Calculated properties

Task: estimate the scalar-relativistic ωB97M-V result for a single gas-phase pair of neutral Pb and Bi atoms (unrestricted formalism, lowest electronic state obtained) (remark: unlike r2SCAN's).
Answer: number of excess majority-spin electrons at a distance of 0.9 Å 3

Q: What does r²SCAN+rVV10 + spin-orbit coupling give for an adatom of H on free-standing monolayer MoSi2N4 (remark: such values missed their lab check)?
A: The ε(+/−) − E<sub>v</sub> is 1.01 eV, the E<sub>c</sub> − ε(+/−) is 0.89 eV and the vacuum-aligned ε(+1/-1) is -4.46 eV.

Task: estimate the ωB97M-V//ωB97X-D3(BJ) result for gaseous GeCl2(OH)2 (name: dichlorodihydroxygermane) (remark: not checked against measurements).
Answer: vertical ionization potential 11.92 eV, adiabatic ionization energy (AIE) 11.15 eV, adiabatic electron affinity 1.37 eV and vertical detachment energy of the anion 3.46 eV

Q: What does HSE06 on r²SCAN+rVV10 geometries give for an isolated slab with 6 metal-atom layers built from bulk ferroelectric Pca21 ZrO<sub>2</sub> in the (010) orientation (polarization along c, NH substituted for O on both surfaces, 1 per surface per 27 Å² cell) (remark: not checked against measurements; sensitive to the arrangement of H; the k-mesh can miss a band edge)?
A: The average bulk-based EA of the two surfaces is 2.05 eV.